## SnI2O3S2 (P3_121)
rev-vdW-DF2 results
formation enthalpy: -0.72 eV per atom

## Ba2Pt4Sn3Bi (P-4m2)
PET-OMat-S (machine-learned potential) results
formation enthalpy: -0.74 eV per atom

## LiMnO4 (Cmcm)
DFT-r2SCAN results
formation enthalpy: -1.52 eV per atom

## ZnGa3 (Cmmm)
r2SCAN-L results
remark: doubtful: it includes the strain energy of another functional's geometry
formation enthalpy: 0.13 eV per atom

## Nb2WMoSe8 (Pmm2)
PET-OMat-S (machine-learned potential) results
remark: doubtful: it includes the strain energy of another functional's geometry
formation enthalpy: -0.70 eV per atom

## TaIrCu4 (F-43m)
rSCAN results
remark: doubtful: it includes the strain energy of another functional's geometry
formation enthalpy: -0.15 eV per atom

## Si2HfVN4 (R3m)
DFT-PBEsol results
formation enthalpy: -0.82 eV per atom

## C18H14N2O2Se2 (P2_1/c)
rVV10 results
formation enthalpy: -0.10 eV per atom

## Ba2GaNbO6 (Fm-3m)
SCAN results
formation enthalpy: -2.95 eV per atom

## Zr2TaTe6 (C2/m)
DFT-HSE06 results
remark: doubtful: it includes the strain energy of another functional's geometry
formation enthalpy: -0.82 eV per atom

## AuCu2GaS4 (P1)
DFT-PBEsol results
formation enthalpy: -0.32 eV per atom

## CaLa2HfO6 (R-3)
MACE-MPA-0 (machine-learned potential) results
formation enthalpy: -3.55 eV per atom

## W2P3 (C2/m)
PET-OMAD-S (machine-learned potential) results
formation enthalpy: -0.44 eV per atom

## GaSnBi2 (Fm-3m)
SevenNet-l3i5 (machine-learned potential) results
formation enthalpy: 0.14 eV per atom

## CdSr4O5 (C2/m)
DFT-PBEsol results
formation enthalpy: -2.47 eV per atom

## Zr4PtCu (I422)
DFT (LDA) results
remark: doubtful: it includes the strain energy of another functional's geometry
formation enthalpy: -0.46 eV per atom

## HfW4Se10 (P-3m1)
DFT-HSE06 results
remark: doubtful: it includes the strain energy of another functional's geometry
formation enthalpy: -0.48 eV per atom

## Na2Sb2SeS3 (C2/m)
DFT-r2SCAN results
formation enthalpy: -0.75 eV per atom

## RuCu3Al8 (C222)
MACE-MPA-0 (machine-learned potential) results
formation enthalpy: -0.27 eV per atom

## NbMo2Ni (R-3m)
optB88-vdW results
remark: doubtful: it includes the strain energy of another functional's geometry
formation enthalpy: 0.26 eV per atom

## Ti5Mo4Co (P4/mmm)
DFT-PBEsol results
formation enthalpy: -0.13 eV per atom

## Ba3Sr3SnPb2Ge3 (C2)
optB86b-vdW results
remark: doubtful: it includes the strain energy of another functional's geometry
formation enthalpy: -0.64 eV per atom

## Au2SiSe3 (Cc)
PET-OMat-S+D3(BJ) (machine-learned potential) results
formation enthalpy: -0.12 eV per atom

## MgCo2Pd9 (I4/mmm)
DFT-r2SCAN results
formation enthalpy: -0.16 eV per atom